compound  space group  case  theory  remark  result
CoNi2Zn (100)  I4/mmm, no. 139  thickness t = 7.1 Å  HSE12  doubtful: the cells may be in different spin or electronic states, so their differences needn't come from the stated change  DOS within ~0.2 eV of E_F 0.221 states/eV per atom; spin polarisation near the Fermi level 18.65 %; max. atomic spin moment m_s 2.086 μ_B
RhSn4 (001)  I41/acd, no. 142  thickness t = 11.6 Å  WC  -  DOS within ~0.2 eV of E_F 0.454 states/eV per atom
V  Fd-3m  (001) surface, 8.0 Å film  AM05  -  DOS within ~0.2 eV of E_F 1.194 states/eV per atom
NdRh2P2  P4/nmm  -  PBEsol  -  DOS within ~0.2 eV of E_F 2.092 states/eV per atom; spin polarisation near the Fermi level 74.19 %; max. atomic spin moment m_s 2.966 μ_B
LaZrPd2  P4/mmm, no. 123  -  TM  -  DOS within ~0.2 eV of E_F 0.981 states/eV per atom; avg. Fermi velocity v_F 3.715 10⁵ m/s
CaCo4In6  I-42m  (001) surface, 14.3 Å film  PBEsol  -  DOS within ~0.2 eV of E_F 1.063 states/eV per atom; spin polarisation near the Fermi level -34.69 %; max. atomic spin moment m_s 0.909 μ_B
LaCoO3 (lanthanum cobaltite)  Pnma, no. 62  (001) surface, thickness t = 8.1 Å  PBEsol  -  DOS within ~0.2 eV of E_F 0.718 states/eV per atom; spin polarisation near the Fermi level -72.77 %; max. atomic spin moment m_s 1.605 μ_B
MgHfBi  P4/nmm  -  LDA  -  DOS within ~0.2 eV of E_F 0.321 states/eV per atom
Ca5Au2 (001)  C2/c, no. 15  thickness t = 11.4 Å  TASK  -  DOS within ~0.2 eV of E_F 0.685 states/eV per atom
Ti2Nb2C3 (001)  C2/m, no. 12  thickness t = 5.3 Å  r2SCAN+SOC  -  DOS within ~0.2 eV of E_F 0.743 states/eV per atom
UNCl (uranium nitride chloride)  P4/nmm, no. 129  (100) surface, thickness t = 3.8 Å  PBEsol+SOC  doubtful  DOS within ~0.2 eV of E_F 1.680 states/eV per atom
ScCu4P2 (11-20)  R-3m, no. 166  thickness t = 9.8 Å  PBEsol  -  DOS within ~0.2 eV of E_F 0.304 states/eV per atom
Cu2AlTeSe2 (100)  Cmc21, no. 36  thickness t = 11.8 Å  PBEsol  -  DOS within ~0.2 eV of E_F 0.606 states/eV per atom
Y3Sb2S (10-10)  P-3m1, no. 164  thickness t = 14.4 Å  MVS  doubtful  DOS within ~0.2 eV of E_F 0.359 states/eV per atom
Pd3In2Sb  -  slab model of the (110) surface, thickness ≈ 12 Å, indices referred to the ordered cell, Tl substituted for the outermost In  rVV10  -  DOS within ~0.2 eV of E_F 0.467 states/eV per atom
Y2Ni2Te (11-20)  P-6m2, no. 187  thickness t = 8.0 Å  HSE03  -  DOS within ~0.2 eV of E_F 0.486 states/eV per atom
Mn2Al3Si2 (010)  Cm, no. 8  thickness t = 4.5 Å  r2SCAN  doubtful: the cell isn't fully relaxed  DOS within ~0.2 eV of E_F 0.472 states/eV per atom; spin polarisation near the Fermi level -33.25 %; max. atomic spin moment m_s 3.628 μ_B
CsCl-type YbIr (110)  -  thickness t = 11.6 Å  N12  doubtful  DOS within ~0.2 eV of E_F 0.572 states/eV per atom
CoPt4  -  (10-11) film, about 7 Å thick ({733} on the underlying cubic axes), with Pd for the outermost Pt  r2SCAN  -  DOS within ~0.2 eV of E_F 1.259 states/eV per atom; spin polarisation near the Fermi level -28.34 %; max. atomic spin moment m_s 2.227 μ_B
MoPd2Si3 (010)  Pmc21, no. 26  thickness t = 18.3 Å  r2SCAN  -  DOS within ~0.2 eV of E_F 0.354 states/eV per atom
IrB3 (11-20)  P63/mmc, no. 194  thickness t = 7.3 Å  r2SCAN+SOC  -  DOS within ~0.2 eV of E_F 0.388 states/eV per atom
V7Ge (100)  I4/mmm, no. 139  thickness t = 10.5 Å  r2SCAN  -  DOS within ~0.2 eV of E_F 1.270 states/eV per atom
HfAlC2  P4/mmm  -  MGGAC  -  DOS within ~0.2 eV of E_F 0.588 states/eV per atom; avg. Fermi velocity v_F 4.399 10⁵ m/s
Co3Si  Cmcm  (110) surface, 14.2 Å film  BLYP  -  DOS within ~0.2 eV of E_F 0.763 states/eV per atom; spin polarisation near the Fermi level -32.29 %; max. atomic spin moment m_s 1.558 μ_B
RuRh2Co2Al5 (010)  Cm, no. 8  thickness t = 6.2 Å  PBEsol  -  DOS within ~0.2 eV of E_F 0.709 states/eV per atom
Zr2MoAu (110)  P4/mmm, no. 123  thickness t = 9.6 Å  HSE06  -  DOS within ~0.2 eV of E_F 0.585 states/eV per atom
La5NS4  R-3m, no. 166  -  HISS  -  DOS within ~0.2 eV of E_F 0.328 states/eV per atom
V3WAl2C2  P3m1  (11-20) surface, 4.4 Å film  PBEsol  -  DOS within ~0.2 eV of E_F 0.561 states/eV per atom
TiMoAl4  -  slab model of the (001) surface, approximately 12 Å in thickness, {001}-oriented in the parent tetragonal frame, niobium in place of the outermost titanium  rev-vdW-DF2  -  DOS within ~0.2 eV of E_F 0.713 states/eV per atom
Co2Ga2Sn  P-3m1  -  mBEEF  -  DOS within ~0.2 eV of E_F 0.701 states/eV per atom
HfVGa  P4/nmm, no. 129  -  r2SCAN-L  -  DOS within ~0.2 eV of E_F 0.835 states/eV per atom
Si3CSn2 (010)  Cm, no. 8  thickness t = 7.7 Å  optB88-vdW  -  DOS within ~0.2 eV of E_F 0.462 states/eV per atom